Calculated properties

AK13 predicts that a Mo-on-Al substitution (MoAl) in orthorhombic perovskite ScAlO<sub>3</sub> (1 in 8) has a net spin magnetization integrated over the cell of 2.999 μB and a largest single-site spin moment (m<sub>max</sub>) of 2.521 μB.
LDA predicts that Cd substituting for Tl in a sheet of CaTlI3 (1 in 6) has a net spin magnetization integrated over the cell of 1 μB and a largest single-site spin moment (m<sub>max</sub>) of 0.574 μB.